Q: What does r2SCAN+rVV10 on rev-vdW-DF2 geometries give for an ordered monolayer of the sulfonic acid C4H10O3S (R-SO3H → RSO3* + ½ H2, R = butyl) on bare Al(111) (4.84 molecules per nm², 1 per cell) (remark: not checked against measurements)?
A: The substrate workfunction (WF) before SAM deposition is 4.21 eV.